SevenNet-l3i5 (machine-learned potential) predicts that a 2D sheet of ReSSe has an average in-plane Young's modulus Y2D of 37.53 N/m.
PBEsol gives a 2D sheet of WS₂ an average in-plane Young's modulus Y2D of 148.1 N/m.
PET-OMat-S (machine-learned potential) gives a 2D sheet of InS an average in-plane Young's modulus Y2D of 50.04 N/m.
MACE-MPA-0 (machine-learned potential) predicts that a 2D sheet of Sn₂SSe has an average in-plane Young's modulus Y2D of 25.78 N/m.
PBEsol predicts that a 2D sheet of PbPS₃ has an average in-plane Young's modulus Y2D of 15.27 N/m.
PBEsol gives a 2D sheet of GeO an average in-plane Young's modulus Y2D of 28.94 N/m.
SevenNet-l3i5 (machine-learned potential) predicts that a sheet of GeBrI has an average in-plane Young's modulus Y2D of 25.26 N/m.
PBEsol+D3(BJ) predicts that a 2D sheet of Zn₂PCl has an average in-plane Young's modulus Y2D of 56.46 N/m.